Li3Ag3P2S8 [P1, no. 1] by r2SCAN meta-GGA -> mean atoms-in-molecules (AIM) charge on Li 0.89 e, mean atoms-in-molecules (AIM) charge on Ag 0.46 e, mean atoms-in-molecules (AIM) charge on P 1.56 e, mean atoms-in-molecules (AIM) charge on S -0.89 e
ZrRuAu2 intermetallic [P4/mmm, no. 123] by r2SCAN meta-GGA -> mean atoms-in-molecules (AIM) charge on Zr 1.77 e, mean atoms-in-molecules (AIM) charge on Ru -0.45 e, mean atoms-in-molecules (AIM) charge on Au -0.66 e
SrPtAgAl5 [Imm2] by r2SCAN meta-GGA -> mean atoms-in-molecules (AIM) charge on Sr 1.37 e, mean atoms-in-molecules (AIM) charge on Pt -4.18 e, mean atoms-in-molecules (AIM) charge on Ag -2.59 e, mean atoms-in-molecules (AIM) charge on Al 1.08 e
La2Cu2Sn intermetallic [Cmmm, no. 65] by r2SCAN meta-GGA -> mean atoms-in-molecules (AIM) charge on La 1.36 e, mean atoms-in-molecules (AIM) charge on Cu -0.78 e, mean atoms-in-molecules (AIM) charge on Sn -1.16 e
titanium copper carbide (Ti8CuC4) [C2/m, no. 12] by r2SCAN meta-GGA -> mean atoms-in-molecules (AIM) charge on Ti 1.28 e, mean atoms-in-molecules (AIM) charge on Cu -1.32 e, mean atoms-in-molecules (AIM) charge on C -2.23 e
barium gold nitride (Ba14Au6N3) [P3m1, no. 156] by r2SCAN meta-GGA -> mean atoms-in-molecules (AIM) charge on Ba 1.10 e, mean atoms-in-molecules (AIM) charge on Au -1.61 e, mean atoms-in-molecules (AIM) charge on N -1.85 e
rubidium gallium bromide (Rb4GaBr5) [I4, no. 79] by r2SCAN+rVV10 -> mean atoms-in-molecules (AIM) charge on Rb 0.84 e, mean atoms-in-molecules (AIM) charge on Ga 0.64 e, mean atoms-in-molecules (AIM) charge on Br -0.80 e
lanthanum nickel iron sulfide (La3NiFeS7) [P6_3, no. 173] by r2SCAN meta-GGA -> mean atoms-in-molecules (AIM) charge on La 1.95 e, mean atoms-in-molecules (AIM) charge on Ni 0.83 e, mean atoms-in-molecules (AIM) charge on Fe 1.22 e, mean atoms-in-molecules (AIM) charge on S -1.13 e
Hf2ZrCo2 [P4/mbm] by r2SCAN meta-GGA -> mean atoms-in-molecules (AIM) charge on Hf 1.22 e, mean atoms-in-molecules (AIM) charge on Zr 0.84 e, mean atoms-in-molecules (AIM) charge on Co -1.64 e
europium molybdenum oxide (Eu2Mo2O7) [R-3m, no. 166] by r2SCAN+U -> mean atoms-in-molecules (AIM) charge on Eu 2.00 e, mean atoms-in-molecules (AIM) charge on Mo 2.47 e, mean atoms-in-molecules (AIM) charge on O -1.28 e
Ba2AuIn3Sn4 [P-4m2] by r2SCAN meta-GGA -> mean atoms-in-molecules (AIM) charge on Ba 1.32 e, mean atoms-in-molecules (AIM) charge on Au -0.93 e, mean atoms-in-molecules (AIM) charge on In -0.10 e, mean atoms-in-molecules (AIM) charge on Sn -0.36 e
C13H16ClN3O2S [P-1, no. 2] by r2SCAN+rVV10 -> mean atoms-in-molecules (AIM) charge on C 0.27 e, mean atoms-in-molecules (AIM) charge on H 0.21 e, mean atoms-in-molecules (AIM) charge on O -1.24 e, mean atoms-in-molecules (AIM) charge on N -1.32 e, mean atoms-in-molecules (AIM) charge on S -0.14 e, mean atoms-in-molecules (AIM) charge on Cl -0.27 e
nickel tin selenide (Ni3Sn2Se2) [R-3m, no. 166] by r2SCAN meta-GGA -> mean atoms-in-molecules (AIM) charge on Ni 0.02 e, mean atoms-in-molecules (AIM) charge on Sn 0.59 e, mean atoms-in-molecules (AIM) charge on Se -0.62 e
Hg2P2O7·2H2O [P-1] by r2SCAN meta-GGA -> mean atoms-in-molecules (AIM) charge on Hg 1.26 e, mean atoms-in-molecules (AIM) charge on H 0.63 e, mean atoms-in-molecules (AIM) charge on P 3.86 e, mean atoms-in-molecules (AIM) charge on O -1.42 e
NbV5Ru4 intermetallic [P4/mmm, no. 123] by r2SCAN meta-GGA -> mean atoms-in-molecules (AIM) charge on Nb 0.01 e, mean atoms-in-molecules (AIM) charge on V 0.93 e, mean atoms-in-molecules (AIM) charge on Ru -1.16 e
KLuAgTe3 [P21/m] by r2SCAN+rVV10 -> mean atoms-in-molecules (AIM) charge on K 0.81 e, mean atoms-in-molecules (AIM) charge on Ag 0.06 e, mean atoms-in-molecules (AIM) charge on Lu 1.78 e, mean atoms-in-molecules (AIM) charge on Te -0.88 e
Pb(SCN)2 [C2/c] by r2SCAN+rVV10 -> mean atoms-in-molecules (AIM) charge on Pb 1.37 e, mean atoms-in-molecules (AIM) charge on C 0.53 e, mean atoms-in-molecules (AIM) charge on N -1.42 e, mean atoms-in-molecules (AIM) charge on S 0.20 e
Sc2RhPtIn4 intermetallic [Amm2, no. 38] by r2SCAN meta-GGA -> mean atoms-in-molecules (AIM) charge on Sc 1.58 e, mean atoms-in-molecules (AIM) charge on Rh -1.44 e, mean atoms-in-molecules (AIM) charge on Pt -1.77 e, mean atoms-in-molecules (AIM) charge on In 0.01 e
C12H12CrO6 [R3c, no. 161] by r2SCAN+rVV10 -> mean atoms-in-molecules (AIM) charge on Cr 1.17 e, mean atoms-in-molecules (AIM) charge on H 0.08 e, mean atoms-in-molecules (AIM) charge on C 0.42 e, mean atoms-in-molecules (AIM) charge on O -1.20 e
BaMg2Ag2Sn2 [R-3m] by r2SCAN meta-GGA -> mean atoms-in-molecules (AIM) charge on Ba 1.27 e, mean atoms-in-molecules (AIM) charge on Mg 1.53 e, mean atoms-in-molecules (AIM) charge on Ag -0.88 e, mean atoms-in-molecules (AIM) charge on Sn -1.28 e
HfNiPt intermetallic [P4/nmm, no. 129] by r2SCAN meta-GGA -> mean atoms-in-molecules (AIM) charge on Hf 1.88 e, mean atoms-in-molecules (AIM) charge on Ni -0.16 e, mean atoms-in-molecules (AIM) charge on Pt -1.72 e
Cs3Sc(AsO4)2 [P-3m1] by r2SCAN meta-GGA -> mean atoms-in-molecules (AIM) charge on Cs 0.87 e, mean atoms-in-molecules (AIM) charge on Sc 2.21 e, mean atoms-in-molecules (AIM) charge on As 2.80 e, mean atoms-in-molecules (AIM) charge on O -1.30 e
tantalum rhodium boride (Ta2Rh6B) [Fm-3m, no. 225] by r2SCAN meta-GGA -> mean atoms-in-molecules (AIM) charge on Ta 1.61 e, mean atoms-in-molecules (AIM) charge on Rh -0.58 e, mean atoms-in-molecules (AIM) charge on B 0.26 e
Ba2Pt2InSn3 [Cm] by r2SCAN meta-GGA -> mean atoms-in-molecules (AIM) charge on Ba 1.25 e, mean atoms-in-molecules (AIM) charge on Pt -1.38 e, mean atoms-in-molecules (AIM) charge on In 0.10 e, mean atoms-in-molecules (AIM) charge on Sn 0.05 e
CaSc2Zn3 [P4/mmm] by r2SCAN meta-GGA -> mean atoms-in-molecules (AIM) charge on Ca 1.28 e, mean atoms-in-molecules (AIM) charge on Sc 1.44 e, mean atoms-in-molecules (AIM) charge on Zn -1.39 e
Th(SeO3)2 [Pna2_1, no. 33] by r2SCAN meta-GGA -> mean atoms-in-molecules (AIM) charge on Th 2.92 e, mean atoms-in-molecules (AIM) charge on Se 2.13 e, mean atoms-in-molecules (AIM) charge on O -1.20 e
C10H12N2O5 [P2_1, no. 4] by r2SCAN+rVV10 -> mean atoms-in-molecules (AIM) charge on C 0.61 e, mean atoms-in-molecules (AIM) charge on H 0.20 e, mean atoms-in-molecules (AIM) charge on O -1.20 e, mean atoms-in-molecules (AIM) charge on N -1.30 e
Ca2Zn3InGa4 [P-4m2] by r2SCAN meta-GGA -> mean atoms-in-molecules (AIM) charge on Ca 1.40 e, mean atoms-in-molecules (AIM) charge on Zn -0.31 e, mean atoms-in-molecules (AIM) charge on In -0.06 e, mean atoms-in-molecules (AIM) charge on Ga -0.45 e
YV2Fe5Co5 intermetallic [Imm2, no. 44] by r2SCAN meta-GGA -> mean atoms-in-molecules (AIM) charge on Y 1.67 e, mean atoms-in-molecules (AIM) charge on V 0.77 e, mean atoms-in-molecules (AIM) charge on Fe -0.23 e, mean atoms-in-molecules (AIM) charge on Co -0.41 e
Cr2IrB2 [Immm] by r2SCAN meta-GGA -> mean atoms-in-molecules (AIM) charge on Cr 1.05 e, mean atoms-in-molecules (AIM) charge on Ir -1.13 e, mean atoms-in-molecules (AIM) charge on B -0.49 e
Mg2Hf2Zr [I4/mmm] by r2SCAN meta-GGA -> mean atoms-in-molecules (AIM) charge on Mg 0.88 e, mean atoms-in-molecules (AIM) charge on Hf -1.18 e, mean atoms-in-molecules (AIM) charge on Zr 0.60 e
MgPdPt14 [P4/mmm] by r2SCAN meta-GGA -> mean atoms-in-molecules (AIM) charge on Mg 1.66 e, mean atoms-in-molecules (AIM) charge on Pd 0.18 e, mean atoms-in-molecules (AIM) charge on Pt -0.13 e